Computed values

r2SCAN molecular dynamics gives the recoil ejection of AlF2 from the surface of α-Al2O3(0001) fluorinated with 5.1 nm⁻² terminal F and 5.1 nm⁻² bridging F (kick along the outward normal to the group AlF2 as a whole with ligands that it shared with its neighbours, which has 2 Al-O and 2 F-Al bonds to the surface and whose Al lies 1.61 Å below the highest atom, 1.37 nm² cell at 0 K, one trajectory after a recoil of 14.82 eV) a kinetic energy of the AlF2 along the normal (at 91.7 fs) of 1.85 eV.